We ran ωB97M-V/SMD//B3LYP-D4 on the aqueous cleavage of the Si-O bond of Si(CH2CH2CF3)(OH)2-OSiH3 (a cluster model of a low-k film or a silane's monolayer) by H3PO4 (3 further explicit waters, etchant at 1 mol/L, associative path) (remark: this method missed its lab check; in ωB97M-V/SMD it lies below a neighboring minimum, so is no barrier from that side) and found that its Gibbs energy of the Si–O cleavage transition state (TS2) at 25 °C measured from the reactants at infinite separation is 65.2 kJ mol⁻¹. When the H2C2O4-mediated scission of the Ge–O bond of the GeO2 cluster model Ge(OH)3-OGe(OH)3 in water (3 further explicit waters, etchant at 1 mol/L, associative path) is calculated with r2SCAN-D4/SMD//B3LYP-D4 (remark: this method missed its lab check; in ωB97M-V/SMD it lies below a neighboring minimum, so is no barrier from that side), the G_rel of the 2nd TS (H transfer, 25 °C, reference: reactants at infinite separation) is 18.6 kJ mol⁻¹.